Calculated properties

* H-terminated 4H-SiC(000$\bar{1}$) (one H per top C atom) after adsorption of 6.1 HCl per nm², 0.98 nm² cell: rev-vdW-DF2//r2SCAN+rVV10 (remark: a rebuilt layer, which a real surface needn't reach; on the hexagonally stacked one of this polytype's two terraces; r2SCAN+rVV10 missed its lab check on level shifts) shift of the vacuum level from the unmodified surface (against the potential deep in the slab) 1.38 eV
* initially bare GaAs(110), after adsorbing 6.7 HCl per nm², 1.35 nm² cell: RPBE//r2SCAN+rVV10 (remark: a rebuilt layer, which a real surface needn't reach; r2SCAN+rVV10 missed its lab check on level shifts) shift of the vacuum level from the unmodified surface (against the potential deep in the slab) -0.32 eV
* fluorinated hexagonal La$_{2}$O$_{3}$(0001) with F in a reconstructed form, loaded with 0.8 HF molecules per nm², 1.20 nm² cell: RPBE//r2SCAN+rVV10 (remark: a rebuilt layer, which a real surface needn't reach) shift of the vacuum level from the unmodified surface (against the potential deep in the slab) -0.24 eV
* Si$_{0.5}$Ge$_{0.5}$(100) with the buckled-dimer p(2×2) reconstruction, originally bare, with an adsorbed Cl density of 9.8 atoms nm⁻², 1.23 nm² cell: RPBE//r2SCAN+rVV10 (remark: a rebuilt layer, which a real surface needn't reach; one random arrangement of the alloy; r2SCAN+rVV10 missed its lab check on level shifts) shift of the vacuum level from the unmodified surface (against the potential deep in the slab) 0.39 eV